chemisorbed oxygen on Au(111) dosed at 350 K with 3 L of O2 was studied in PET-MAD (a learned potential), where its adsorption energy of the last-adsorbed oxygen atoms equals -0.804 eV and its mean E_ad of atomic oxygen equals -0.861 eV.

Within r²SCAN (VASP), oxygen on a monolayer of Ru on Pt(111), after 3 L of O2 at 350 K is found to have an adsorption energy of the last-adsorbed oxygen atoms of -3.32 eV and a mean E_ad of atomic oxygen of -3.25 eV.

chemisorbed oxygen on Ag(111) dosed at 600 K with 300 L of O2 was studied in the mean of r²SCAN and BEEF-vdW (remark: a saddle wasn't confirmed), where its adsorption energy of the last-adsorbed oxygen atoms equals -0.35 eV and its mean E_ad of atomic oxygen equals -0.422 eV.

oxygen on Re(0001), after 14 L of O2 at 400 K was studied in the mean of r²SCAN and BEEF-vdW (remark: a saddle wasn't confirmed), where its adsorption energy of the last-adsorbed oxygen atoms equals -3.14 eV and its mean E_ad of atomic oxygen equals -3.44 eV.

Within PET-MAD (a learned potential), oxygen on Pt(111), after 3 L of O2 at 350 K is found to have an adsorption energy of the last-adsorbed oxygen atoms of -1.37 eV and a mean E_ad of atomic oxygen of -1.84 eV.

oxygen on Ru(0001), after 30 L of O2 at 450 K was studied in the mean of r²SCAN and BEEF-vdW, where its adsorption energy of the last-adsorbed oxygen atoms equals -1.92 eV and its mean E_ad of atomic oxygen equals -2.40 eV.

oxygen on Mo(110), after 1000 L of O2 at 300 K was studied in the mean of r²SCAN and BEEF-vdW, where its adsorption energy of the last-adsorbed oxygen atoms equals -3.22 eV and its mean E_ad of atomic oxygen equals -3.78 eV.

Within the mean of r²SCAN and BEEF-vdW, O adsorbed on monolayer Mo on W(110) after exposure to 30 L of O2 at 400 K is found to have an adsorption energy of the last-adsorbed oxygen atoms of -3.26 eV and a mean E_ad of atomic oxygen of -3.93 eV.

Within BEEF-vdW (VASP), O adsorbed on monolayer Rh on Ru(0001) after exposure to 30 L of O2 at 400 K is found to have an adsorption energy of the last-adsorbed oxygen atoms of -1.59 eV and a mean E_ad of atomic oxygen of -1.65 eV.

chemisorbed oxygen on W(110) dosed at 300 K with 3 L of O2 was studied in the mean of r²SCAN and BEEF-vdW, where its adsorption energy of the last-adsorbed oxygen atoms equals -4.08 eV and its mean E_ad of atomic oxygen equals -4.08 eV.

chemisorbed oxygen on Co(0001) dosed at 350 K with 3 L of O2 was studied in PET-MAD (a learned potential), where its adsorption energy of the last-adsorbed oxygen atoms equals -3.26 eV and its mean E_ad of atomic oxygen equals -3.82 eV.

O adsorbed on monolayer Pd on Au(111) after exposure to 1000 L of O2 at 480 K was studied in the mean of r²SCAN and BEEF-vdW, where its adsorption energy of the last-adsorbed oxygen atoms equals -1.25 eV and its mean E_ad of atomic oxygen equals -1.28 eV.